DFT results

According to HSE06, the Mg_Si–Mg_Si complex in 4H-silicon carbide (4H polytype, charge -1, spin 3/2, on the hexagonal site of Si and the quasi-cubic site of Si, about C1 symmetry, nucleus: C with 3 Si at 1.82 to 1.84 Å and 1 Mg at 2.09 Å, 3.24 Å from the atom with the most spin) has a ¹³C Fermi contact term a of 8.96 MHz, a dipolar ¹³C hyperfine coupling constant T (A∥ = a_iso + 2T) of 3.69 MHz, a Voronoi spin population of the atom of 0.122 electrons, a s-projected spin magnetization within the atom's PAW sphere of 0.006 electrons and a p-projected spin magnetization within the atom's PAW sphere of 0.068 electrons.

According to HSE06, Li_C in carbon (C) (Fd-3m, #227) (charge 0, spin 3/2, about C3v symmetry, nucleus: C with 4 C at 1.53 to 1.55 Å, 5.3 Å from the atom with the most spin, mean of 3 alike) has a ¹³C Fermi contact term a of 8.25 MHz, a dipolar ¹³C hyperfine coupling constant T (A∥ = a_iso + 2T) of 1.63 MHz, a Voronoi spin population of the atom of 0.034 electrons, a s-projected spin magnetization within the atom's PAW sphere of 0.004 electrons and a p-projected spin magnetization within the atom's PAW sphere of 0.023 electrons.